Calculations on germanium substituting for silicon complexed with vanadium substituting for silicon in 4H-silicon carbide (4H polytype, charge 0, spin 1/2, on the hexagonal site of Si and the quasi-cubic site of Si, about Cs symmetry, nucleus: C with 2 Si at 1.86 Å, 1 Ge at 1.96 Å and 1 V at 1.98 Å, 1.98 Å from the atom with the most spin) with PBEsol on HSE06 geometries yield an isotropic ¹³C hyperfine coupling a of -16.9 MHz, an axial ¹³C hyperfine coupling b (A∥ = a + 2b) of -1.19 MHz and a net spin on the atom (in its Voronoi cell) of -0.001 electrons. With DD-PBE0 on HSE06 geometries, we obtain for a nearest-neighbor Sn(C)–v(C) pair in diamond (carbon) (charge -1, spin 1/2, about C2h symmetry, nucleus: C with 4 C at 1.52 to 1.55 Å, 2.41 Å from the atom with the most spin, mean of 4 alike) an isotropic ¹³C hyperfine coupling a of 6.80 MHz, an axial ¹³C hyperfine coupling b (A∥ = a + 2b) of 1.63 MHz and a net spin on the atom (in its Voronoi cell) of 0.011 electrons.